Calculated properties

compound  space group  case  method  ionisation energy [eV]  measured
Pt3S2Se3Te  -  2D form  HSE  6.1  -
β-Cl2Mg  P-3m1  2D form, 4 layers  PBE+D3  8.1  -
(0001) α-quartz O2Si surface  -  9.2 Å film  PBEsol+D3(BJ)  8.4  O2Si (amorphous): ionisation energy = 9.4 eV
InGaAlN3  P3m1  (11-20) surface, 4.9 Å film  DFT-LDA  5.4  -